DFT results

crystal; space group; system; theory; remark; result
a-InGaZnO₄ at a low density of 5.53 g/cm³; -; O atom (neighbours Zn at 1.82 Å (which has 3 O), Zn at 1.90 Å (4 O), In at 2.14 Å (5 O)), pristine structure from quench run 2, 1 eV line broadening, absolute energy scale set by the measured peak of ZnO; r²SCAN with a full core hole; "such values missed their lab check; a learned potential made the glass"; "oxygen K-edge XAS onset (0.25 Mb cross-section threshold) 531.56 eV; centre of gravity of the oxygen K-edge X-ray absorption spectrum over 528–548 eV 538.69 eV; position of the 1st of 3 absorption peaks at the O K edge 533.1 eV; photon energy of O K-edge absorption peak 2 of 3 536.7 eV; energy of the 3rd of 3 peaks in the O K-edge XAS spectrum 543.4 eV"
amorphous In-Zn oxide (In:Zn = 1:1); -; "Zn atom (bonded to 3 O; to 4 O without the defect; 1.69 Å from the defect) at an O vacancy (charge 0; the missing O was bonded to 1 In and 3 Zn; nearest metals In at 1.7 Å, Zn at 1.7 Å, Zn at 1.7 Å, Zn at 2.6 Å and Zn at 3.3 Å)"; DFT (r2SCAN); "such values missed their lab check; a learned potential made the glass"; "⁶⁷Zn quadrupolar coupling constant C_Q -21.7 MHz; quadrupolar asymmetry parameter ηQ 0.50"
bare RuAl(110); -; "surface Ru atom (bonded to 6 Al and 4 Ru, and to Zn of the adsorbate; level with the adsorbate-free surface's top heavy atom; one of 2 alike) beside reacted ZnEt2 (split into C2H5Zn (on Ru) and C2H5 (on Ru)), coverage 1.00 per nm²"; RPBE ΔSCF on r²SCAN+rVV10 geometries; "its lab check passed, but had no case like this; its calibration, in a metal, may not carry over; other products may be lower"; binding energy Eb of the ruthenium 3d5/2 level with respect to the Fermi energy after calibration to one experimental line 278.56 eV
anation of aqueous [WF₆(H₂O)] by F⁻ to give [WF₇]⁻ and H₂O; -; -; r²SCAN-D4/SMD//B3LYP-D4 with no outer waters; "the same calculation in ωB97M-V/SMD missed its lab check; the method's mean absolute error on like measurements is 8.8 log units"; log10 of the stability constant at 25 °C 25.6
Si(110):Cl; -; "reaction H2(g) + Cl* → H* + HCl(g) (exchange with a surface group; the two bonds swap partners) at a surface Si atom, surface cell area 1.25 nm²"; transition-state theory on ωB97M-V//r²SCAN+rVV10; "not checked against measurements; a higher saddle may lie on the way; includes the strain of a crowded layer"; "base-10 logarithm of the per-site rate (s⁻¹, per free site) of barrier crossing from the gas at 1 Torr and 400 °C -11.6; base-10 logarithm of the per-site rate (s⁻¹, per free site) of barrier crossing from the gas at 1 Torr and 600 °C -8.0; base-10 logarithm of the per-site rate (s⁻¹, per free site) of barrier crossing from the gas at 1 Torr and 800 °C -5.8; base-10 logarithm of the per-site rate (s⁻¹, per free site) of barrier crossing from the gas at 1 Torr and 1000 °C -4.2"
wz-CoO(0001) with 5.7 bridging OH nm⁻², as a model of the native oxide on cobalt; -; "reaction Mo(NMe2)4 → Mo(NMe2)3* + NMe2* (with further changes of bonds; Mo(NMe2)4 = tetrakis(dimethylamido)molybdenum), 1.40 nm² surface unit cell"; rev-vdW-DF2//r²SCAN+rVV10; "r2SCAN+rVV10 missed its lab check on barriers; this method nearly closes the oxide's gap"; ETS relative to the separated reactants -1.51 eV
anatase TiO2; I41/amd; Cu on Ti's site, charge 0, spin 3/2, about C2v symmetry; r²SCAN on HSE06 geometries; a lower, rearranged state exists; "N↑ − N↓ summed over all Cu atoms 1.02 electrons; N↑ − N↓ summed over all O atoms 1.99 electrons; N↑ − N↓ summed over all Ti atoms -0.01 electrons"
bare (111) face of copper; -; "tetrakis(tert-butoxo)hafnium adsorbed on a full inhibitor layer of 3-hexyne (bound by hexyne → C6H9* + ½ H2; 2.7 per nm²), less one molecule per cell,, in-plane cell area 1.48 nm², pressure of the gas 10 Pa"; transition-state theory on r²SCAN+rVV10; "not checked against measurements; with estimated vibrations"; log10 of the equilibrium fractional coverage of the molecular (non-dissociated) precursor state at 250 °C, ignoring its reactions -7.8
L21 Ni₂ZrSn; -; at the r2SCAN equilibrium geometry; r²SCAN + SOC; -; ⟨vF⟩ 4.44 ×10⁵ m/s
alpha-Al₂O₃; R3̄c; Os on the Al site, total magnetic moment 1 μB for q = -4 and 2 μB for q = -5, metastable configuration at q = -4; hybrid DFT (HSE06); "one charge is never the lowest (negative U); the same atoms are lower as another defect; a lower electronic state was found; an unsure charge correction; such values missed their lab check"; "ΔE_rel at q = -4, initial geometry q = -5 1.78 eV; Huang–Rhys factor in charge state -4, starting from the geometry of charge state -5 53; effective vibrational quantum ħΩ at charge -4 along the generalized coordinate Q between charge states -4 and -5 28 meV; ΔE_rel at q = -5, initial geometry q = -4 2.03 eV; Huang–Rhys factor in charge state -5, starting from the geometry of charge state -4 63; effective vibrational quantum ħΩ at charge -5 along the generalized coordinate Q between charge states -4 and -5 28 meV"
gas-phase ion-pair formation e⁻ + ZnMe(O2CH) → ZnMe⁺ + O2CH⁻ + e⁻; -; -; r²SCAN-D4//ωB97X-D3(BJ); not checked against measurements; 0 K thermochemical threshold energy 8.56 eV
hydrolytic cleavage of the Si-O bond in aqueous Si(OSiH₃)(CH₃)₂-OSiH₃ (a cluster representing a low-k OSG dielectric); -; 3 additional explicit water molecules, pure water, associative mechanism; PBE0-D3(BJ)/SMD//B3LYP-D4; "this method missed its lab check; the change with temperature is unreliable"; "log10 of the pseudo-first-order Eyring rate constant per bond in s⁻¹ at 80 °C in pure water -7.5; log10 of the pseudo-first-order Eyring rate constant per bond in s⁻¹ at 160 °C in pure water -5.5"